First-principles data

We ran GGA-PBEsol on CdMnAu2 (space group Fm-3m) and found that its bulk modulus B0 is 126 GPa. When ZnMgSSe (space group R3m) is calculated with HSE, the average electron effective mass is 0.19 mₑ. We ran MS0 on WTaSiGe3 (space group C2) and found that its mean density of states in a window of roughly ±0.2 eV centred on EF is 0.428 states/eV per atom. We ran r²SCAN on Bi2Ag2SeS5 (space group Cm) (at 3 GPa) (remark: doubtful: the average over energy may be far from the value at the Fermi level itself, and can even change the other way) and found that its mean density of states in a window of roughly ±0.2 eV centred on EF is 0.455 states/eV per atom. When C10H10Cl2N2Pd (space group C2/m) is calculated with PBEsol+DMFT, the largest lasting magnetic moment of any d shell in the paramagnetic regime is 0.027 μ_B and the max. d-shell μ_inst is 0.817 μ_B. When CaSb (space group P6_3/mmc) (+4.5% (0001) biaxial strain, out-of-plane dimension fixed) is calculated with SG4 (remark: doubtful: the k-mesh, or the interpolation on it, may be too coarse), the strain energy per atom is 35.31 meV atom⁻¹ and the ⟨σ∥⟩ (tension positive) is 3.634 GPa. We ran LDA on CdPb2ZnO4 (space group Imm2) (at 2.5 GPa) and found that its theoretical minimum vertical band gap is 1.360 eV. We ran HSE on Mg5CaSe6 (space group C2/m) and found that its theoretical band-gap energy is 3.04 eV. When KSbSeTe (space group R3m) is calculated with HSE (remark: doubtful), the orientationally averaged effective hole mass (harmonic average) is 1.027 mₑ. When AlInO3 (space group R3c) is calculated with rev-vdW-DF2, the orientationally averaged effective hole mass (harmonic average) is 2.687 mₑ. We ran GGA-PBEsol on Ni2PtCo (space group I-4m2) and found that its magnetization M is 0.85 Bohr magnetons per atom. As measured, MnSi (P213) at ambient pressure has a saturation moment per atom of 0.2 μB (below Curie temperature). When B20 MnSi (at 10 GPa) is calculated with GGA-PBEsol, the magnetization M is 0.41 Bohr magnetons per atom. We ran PET-OMAD-S (machine-learned potential) on Al3In2N3P2 (space group R3m) and found that its V/N is 15.8 Å³ per atom. Experiment gives As (R-3m) a refractive index of 3.54 (at 589 nm). When simple cubic As is calculated with r²SCAN (remark: doubtful: the k-mesh, or the interpolation on it, may be too coarse), the optical reflectivity at a wavelength of 589 nm is 91.29 %, the real refractive index (589 nm) is 1.195, the optical extinction coefficient at a wavelength of 589 nm is 7.075, the real refractive index (193 nm) is 0.689 and the optical extinction coefficient at a wavelength of 193 nm is 0.665. We ran MS-PBEl on Ga2Rh4CrMg (space group P4/mmm) and found that its magnetization M is 0.00 Bohr magnetons per atom. We ran SevenNet-0 (machine-learned potential) on AgNiBa4O8 (space group Cmmm) (remark: without LO-TO splitting) and found that its top zone-centre optical mode is 441 1/cm.